Simulation summary

HSE06 predicts that triclinic Al5AsGa3Sb7 in No. 1 (remark: doubtful: it includes the strain energy of another functional's geometry) has a formation energy referenced to the Cm phases of Ga3Al5Sb8 and Ga3Al5As8 of 15.21 meV/atom.